Formula & Symmetry & System & Method & a-axis lattice constant [Å] & Cell length b [Å] & c-axis lattice parameter [Å] & ⟨d⟩ from the doped site to its 6 NNs [Å] & Change in average atomic volume [%] \\
\hline
CaV$_2$O$_6$ & C2/m, #12 & Ta at the Ca position, 16.7% Ta doping & DFT-PBEsol & 10.30 & 3.611 & 7.036 & 2.005 & -3.695 \\